Calculated properties

ordered Sn₀.₅Ge₀.₅S₀.₂₅Se₁.₇₅ (Cm), under uniaxial strain of +3% in the [001] direction by PBE+D3(BJ) -> ΔE vs. the undeformed cell 6.210 meV atom⁻¹, σ (uniaxial, tension positive) 2.760 GPa
Hf1 N4 Ta1 Zr2 (P3m1), -1% isotropic strain within the (0001) plane by PET-OMAD-S (machine-learned potential) -> ΔE vs. the undeformed cell 3.803 meV atom⁻¹, half-trace of the in-plane stress tensor (compression negative) -5.284 GPa
alpha-germanium selenide (Pnma), +1% isotropic strain within the (100) plane by DFT (LDA) -> ΔE vs. the undeformed cell 1.452 meV atom⁻¹, half-trace of the in-plane stress tensor (compression negative) 1.108 GPa
α-quartz germanium dioxide (P3₂21), -0.75% isotropic strain within the (11-20) plane by rigid-ion Morse (force field) -> ΔE vs. the undeformed cell 0.213 meV atom⁻¹, half-trace of the in-plane stress tensor (compression negative) -0.271 GPa
Ni2 Ru1 Si6 (P-3m1), +1.6% isotropic strain within the (0001) plane by DFT-PBEsol (remark: doubtful) -> ΔE vs. the undeformed cell 5.932 meV atom⁻¹
Ge5 Sn1 (P2/m), +1.2% isotropic strain within the (001) plane by SevenNet-l3i5 (machine-learned potential) -> ΔE vs. the undeformed cell 1.930 meV atom⁻¹, half-trace of the in-plane stress tensor (compression negative) 0.992 GPa
beta-K2SO4-type barium orthosilicate, -1.5% isotropic strain within the (010) plane by rigid-ion Morse (force field) -> ΔE vs. the undeformed cell 3.388 meV atom⁻¹, half-trace of the in-plane stress tensor (compression negative) -2.253 GPa
TlSbPF (R3m), +0.75% uniaxial strain along [1-100] by DFT (LDA) (remark: doubtful: it relaxed to a cell whose proportions differ from the given one's by over 8%) -> ΔE vs. the undeformed cell 0.164 meV atom⁻¹, σ (uniaxial, tension positive) 0.341 GPa
Sb1 Sc1 Se1 Te2, atomically thin sheet, +0.5% uniaxial strain along the shortest lattice vector by DFT-PBE -> ΔE vs. the undeformed cell 0.122 meV atom⁻¹, uniaxial membrane stress (negative in compression) 0.298 N/m
titanium aluminide (P-6m2), +2% (0001) biaxial strain, out-of-plane dimension fixed by PET-OMat-S (machine-learned potential) -> ΔE vs. the undeformed cell 8.615 meV atom⁻¹, half-trace of the in-plane stress tensor (compression negative) 3.799 GPa
cobalt (Fm-3m), -0.5% isotropic strain within the (110) plane by MACE-MPA-0 (machine-learned potential) -> ΔE vs. the undeformed cell 0.716 meV atom⁻¹, half-trace of the in-plane stress tensor (compression negative) -2.132 GPa
Fe1 N1 Na1 (P6₃mc), +0.5% isotropic strain within the (10-10) plane by DFT-PBE -> ΔE vs. the undeformed cell 0.302 meV atom⁻¹, half-trace of the in-plane stress tensor (compression negative) 0.792 GPa
ordered Ga₀.₅In₁.₅O₃ (Cm), +2.4% (001) biaxial strain, out-of-plane dimension fixed by PET-OMAD-S (machine-learned potential) -> ΔE vs. the undeformed cell 13.64 meV atom⁻¹, half-trace of the in-plane stress tensor (compression negative) 6.823 GPa
ordered SrHf₀.₅Ti₀.₅O₃ (I4/m), under uniaxial strain of +1% in the [110] direction by DFT-PBE -> ΔE vs. the undeformed cell 0.904 meV atom⁻¹, σ (uniaxial, tension positive) 2.403 GPa
ordered Ge₀.₂Si₀.₈C (Cm), under uniaxial strain of -1.5% in the [010] direction by PET-OMAD-S (machine-learned potential) -> ΔE vs. the undeformed cell 3.217 meV atom⁻¹, σ (uniaxial, tension positive) -6.454 GPa
Cu5 Ni3 (P2/m), -1.5% isotropic strain within the (010) plane by revPBE -> ΔE vs. the undeformed cell 4.654 meV atom⁻¹, half-trace of the in-plane stress tensor (compression negative) -4.092 GPa